DFT results

amorphous InGaZnO4 of low density (5.53 g/cm³), Zn atom (bonded to 4 O; to 5 O without the defect; 2.57 Å from the defect) at an O vacancy (charge +2; the missing O was bonded to 1 Ga and 3 Zn; nearest metals Ga at 2.3 Å, Zn at 2.6 Å, Zn at 3.1 Å, Zn at 3.5 Å and Ga at 3.6 Å) | LAK on r²SCAN geometries (remark: such values missed their lab check; a learned potential made the glass) | ⁶⁷Zn C_Q: 40.9 MHz